First-principles data

According to PET-OMat-S (machine-learned potential), trigonal PdAs₂O₆ (P3̄1m) has a volume of 11.1 Å³ per atom.

At the GGA-PBEsol level, monoclinic TiHfCN (Cm) shows a volume of 10.8 Å³ per atom.

At the r2SCAN meta-GGA level, tetragonal Pb₂RuNbO₆ (P4/mbm) shows a magnetic moment of 0.10 μB per atom.

According to DFT-LDA, rhombohedral In₂Ga₂P₃As (R3m) (+3% uniaxial strain along [0001]) has a volume of 23.5 Å³ per atom.